Crystal; Symmetry; Theory; Remark; Result
tetragonal BaSr11Al4O16F4; P422, tetragonal; DFT-r2SCAN; -; "rms displacement at 298 K (O, c) 0.083 Å; rms displacement at 298 K (O, perpendicular to c) 0.105 Å; rms displacement at 298 K (F, c) 0.139 Å; rms displacement at 298 K (F, perpendicular to c) 0.085 Å"
rhombohedral AlCr2VO6; R3, rhombohedral; r²SCAN+U; -; "mean on site force constant (Al) 288 N/m; mean on site force constant (Cr) 367 N/m; mean on site force constant (V) 316 N/m; mean on site force constant (O) 251 N/m"
Ba2InSbSe5; Cmc21; r²SCAN+rVV10; -; non-polar reference's energy above the crystal 101 meV/atom
monoclinic BiGaTe; Pm, monoclinic; r²SCAN+rVV10 and r²SCAN; signs depend on the cell's orientation; "piezoelectric strain coefficient (d11) -3.0 pC/N; piezoelectric strain coefficient (d12) 2.9 pC/N; piezoelectric strain coefficient (d13) 0.6 pC/N; piezoelectric strain coefficient (d15) 17.4 pC/N; piezoelectric strain coefficient (d24) 20.1 pC/N; piezoelectric strain coefficient (d26) 6.1 pC/N"